{"formula": "Co", "sg": "Fm3̄m", "case": "free-standing (111) slab, 0.2 nm thick,, 1 atomic layer", "xc": "r2SCAN on rescaled PBEsol geometries", "largest atomic magnetic moment [μB]": 2.02, "net sum of the atomic magnetic moments (per 1-atom cell) [μB]": 2.02}
{"formula": "Rh", "sg": "Fm3̄m", "case": "free-standing (110) slab, 0.4 nm thick,, 3 atomic layers", "xc": "RPBE on rescaled r2SCAN geometries", "remark": "functionals differ widely on its moments", "largest atomic magnetic moment [μB]": 0.18, "lowest atomic magnetic moment (negative if opposed to the largest) [μB]": 0.13, "net sum of the atomic magnetic moments (per 3-atom cell) [μB]": 0.44}